Simulation summary

formula  space group  case  theory  result
Zr3Cd  Pm-3n  -  DFT-HSE06  density of states within about 0.4 eV of the Fermi level 0.655 states/eV per atom
Li2Lu2Pd2SiGe  R3m  1 + 1 superlattice  DFT-r2SCAN  electron effective mass 0.36 electron masses